## free pair of neutral argon and yttrium atoms, lowest state found, E(AB) − E(A) − E(B)
scalar-relativistic PBE0 results
remark: not checked against measurements
two-body interaction energy at 3.25 Å separation: 0.113 eV
two-body interaction energy at 3.5 Å separation: 0.063 eV

## free pair of neutral rubidium and niobium atoms, lowest state found, E(AB) − E(A) − E(B)
scalar-relativistic MP2 results
remark: not checked against measurements
two-body interaction energy at 0.9 Å separation: 306.8 eV
two-body interaction energy at 1 Å separation: 200.6 eV
two-body interaction energy at 1.1 Å separation: 132.6 eV
two-body interaction energy at 1.2 Å separation: 88.32 eV
two-body interaction energy at 1.3 Å separation: 59.39 eV
two-body interaction energy at 1.4 Å separation: 39.75 eV

## free pair of neutral argon and manganese atoms, lowest state found, E(AB) − E(A) − E(B)
scalar-relativistic CCSD(T) results
remark: not checked against measurements
two-body interaction energy at 1.2 Å separation: 34.83 eV
two-body interaction energy at 1.3 Å separation: 24.36 eV
two-body interaction energy at 1.4 Å separation: 17.24 eV
two-body interaction energy at 1.5 Å separation: 12.11 eV
two-body interaction energy at 1.6 Å separation: 8.510 eV
two-body interaction energy at 1.8 Å separation: 4.356 eV

## an isolated pair of neutral Cu and Br atoms, lowest electronic state found, relative to the separate atoms
scalar-relativistic ωB97M-V results
remark: not checked against measurements
two-body interaction energy at 0.6 Å separation: 898.7 eV
two-body interaction energy at 0.7 Å separation: 525.6 eV
two-body interaction energy at 0.8 Å separation: 295.6 eV
two-body interaction energy at 0.9 Å separation: 169.6 eV
two-body interaction energy at 1 Å separation: 100.8 eV
two-body interaction energy at 1.1 Å separation: 61.27 eV

## free pair of neutral neon and hafnium atoms, lowest state found, E(AB) − E(A) − E(B)
scalar-relativistic r²SCAN results
remark: not checked against measurements; lacks spin-orbit coupling, which matters here
two-body interaction energy at 2.4 Å separation: 0.378 eV
two-body interaction energy at 2.6 Å separation: 0.231 eV
two-body interaction energy at 2.8 Å separation: 0.151 eV
two-body interaction energy at 3 Å separation: 0.099 eV
two-body interaction energy at 3.25 Å separation: 0.051 eV

## free pair of neutral manganese and zirconium atoms, lowest state found, E(AB) − E(A) − E(B)
scalar-relativistic CCSD(T) results
remark: not checked against measurements
two-body interaction energy at 0.35 Å separation: 4509.9 eV
two-body interaction energy at 0.4 Å separation: 3126.7 eV
two-body interaction energy at 0.45 Å separation: 2246.5 eV
two-body interaction energy at 0.5 Å separation: 1644.8 eV
two-body interaction energy at 0.6 Å separation: 926.2 eV
two-body interaction energy at 0.7 Å separation: 529.4 eV

## free pair of neutral sodium and zirconium atoms, lowest state found, E(AB) − E(A) − E(B)
scalar-relativistic CCSD(T) results
remark: not checked against measurements
two-body interaction energy at 0.7 Å separation: 297.9 eV
two-body interaction energy at 0.8 Å separation: 184.2 eV
two-body interaction energy at 0.9 Å separation: 121.0 eV
two-body interaction energy at 1 Å separation: 82.73 eV
two-body interaction energy at 1.1 Å separation: 57.51 eV
two-body interaction energy at 1.2 Å separation: 40.01 eV

## an isolated pair of neutral P and Co atoms, lowest electronic state found, relative to the separate atoms
scalar-relativistic r²SCAN results
remark: not checked against measurements; r2SCAN's free Co atom has a configuration that isn't the lowest in CCSD(T)
two-body interaction energy at 0.8 Å separation: 152.8 eV
two-body interaction energy at 0.9 Å separation: 87.93 eV
two-body interaction energy at 1 Å separation: 52.30 eV
two-body interaction energy at 1.1 Å separation: 32.02 eV
two-body interaction energy at 1.2 Å separation: 19.38 eV
two-body interaction energy at 1.3 Å separation: 11.05 eV

## free pair of neutral tungsten and bismuth atoms, lowest state found, E(AB) − E(A) − E(B)
scalar-relativistic r²SCAN results
remark: not checked against measurements
two-body interaction energy at 0.45 Å separation: 8059.5 eV
two-body interaction energy at 0.5 Å separation: 5592.6 eV
two-body interaction energy at 0.6 Å separation: 2896.1 eV
two-body interaction energy at 0.7 Å separation: 1617.7 eV
two-body interaction energy at 0.8 Å separation: 945.3 eV
two-body interaction energy at 0.9 Å separation: 573.5 eV

## free pair of neutral chlorine and nickel atoms, lowest state found, E(AB) − E(A) − E(B)
scalar-relativistic Hartree-Fock results
remark: not checked against measurements
two-body interaction energy at 1.1 Å separation: 40.78 eV
two-body interaction energy at 1.2 Å separation: 26.98 eV
two-body interaction energy at 1.3 Å separation: 17.50 eV
two-body interaction energy at 1.4 Å separation: 10.89 eV
two-body interaction energy at 1.5 Å separation: 6.374 eV
two-body interaction energy at 1.6 Å separation: 3.370 eV

## free pair of neutral manganese and indium atoms, lowest state found, E(AB) − E(A) − E(B)
scalar-relativistic CCSD(T) results
remark: not checked against measurements
two-body interaction energy at 2.4 Å separation: 0.208 eV
two-body interaction energy at 2.6 Å separation: -0.188 eV

## free pair of neutral chlorine and copper atoms, lowest state found, E(AB) − E(A) − E(B)
scalar-relativistic ωB97M-V results
remark: not checked against measurements
two-body interaction energy at 0.2 Å separation: 9318.8 eV
two-body interaction energy at 0.25 Å separation: 5811.5 eV
two-body interaction energy at 0.3 Å separation: 3759.6 eV
two-body interaction energy at 0.35 Å separation: 2518.2 eV
two-body interaction energy at 0.4 Å separation: 1755.8 eV
two-body interaction energy at 0.45 Å separation: 1272.6 eV

## free pair of neutral oxygen and potassium atoms, lowest state found, E(AB) − E(A) − E(B)
scalar-relativistic r²SCAN results
remark: not checked against measurements
two-body interaction energy at 0.1 Å separation: 11203.5 eV
two-body interaction energy at 0.125 Å separation: 7867.0 eV
two-body interaction energy at 0.15 Å separation: 5805.0 eV
two-body interaction energy at 0.2 Å separation: 3429.2 eV
two-body interaction energy at 0.25 Å separation: 2158.5 eV
two-body interaction energy at 0.3 Å separation: 1431.5 eV

## an isolated pair of neutral O and Cl atoms, lowest electronic state found, relative to the separate atoms
scalar-relativistic ωB97M-V results
remark: not checked against measurements
two-body interaction energy at 0.8 Å separation: 68.44 eV
two-body interaction energy at 0.9 Å separation: 35.70 eV
two-body interaction energy at 1 Å separation: 17.44 eV
two-body interaction energy at 1.1 Å separation: 7.358 eV
two-body interaction energy at 1.2 Å separation: 1.894 eV
two-body interaction energy at 1.3 Å separation: -0.949 eV

## an isolated pair of neutral Li and Mg atoms, lowest electronic state found, relative to the separate atoms
scalar-relativistic Hartree-Fock results
remark: not checked against measurements
two-body interaction energy at 2 Å separation: 1.731 eV
two-body interaction energy at 2.2 Å separation: 0.995 eV
two-body interaction energy at 2.4 Å separation: 0.522 eV
two-body interaction energy at 2.6 Å separation: 0.245 eV

## free pair of neutral phosphorus and technetium atoms, lowest state found, E(AB) − E(A) − E(B)
scalar-relativistic PBE0 results
remark: not checked against measurements
two-body interaction energy at 1.8 Å separation: -1.850 eV
two-body interaction energy at 2 Å separation: -3.070 eV